First-principles data

formula  system  theory  remark  result
an isolated pair of neutral Ne and As atoms  lowest electronic state found  scalar-relativistic r2SCAN  -  HOMO eigenvalue at an interatomic distance of 0.45 Å -5.20 eV; HOMO eigenvalue at an interatomic distance of 0.5 Å -5.23 eV; HOMO eigenvalue at an interatomic distance of 0.6 Å -4.43 eV; HOMO eigenvalue at an interatomic distance of 0.7 Å -4.57 eV; HOMO eigenvalue at an interatomic distance of 0.8 Å -3.98 eV; HOMO eigenvalue at an interatomic distance of 0.9 Å -3.77 eV
gas-phase dissociation TiMeCl2 → TiMeCl + Cl  -  PBE0-D3(BJ)//ωB97X-D3(BJ)  not checked against measurements  BDE(0 K) 4.76 eV
a shorted capacitor of polar (Pca21) Hf0.5Zr0.5O2 (001) between Ti-ended TiC(111) electrodes  8 cation planes thick, ordered alloy, rock-salt TiC strained to fit the film, abrupt single-domain model, polarization counted from cubic fluorite  RPBE on r2SCAN+rVV10 geometries  not checked against measurements; the film became distorted at an interface  normal component of the electric field within the film (negative if directed against the polarisation) -1.3 MV/cm
a-InGaZnO4  O atom (bonded to 3 In and 1 Zn; 2.98 Å from the defect) at an O vacancy holding one H (charge -1; as H on metal; the missing O was bonded to 2 In and 2 Zn; nearest metals In at 2.0 Å, Zn at 2.0 Å, In at 2.5 Å, Zn at 2.8 Å and Ga at 3.6 Å)  LAK on r2SCAN geometries  such values missed their lab check; a learned potential made the glass; it may ionize in a larger cell; metals trap two of the electrons, and in HSE06 such forms are almost never as stable as charge +1; the sign means little, as η is near 1  ¹⁷O quadrupolar coupling constant C_Q 2.32 MHz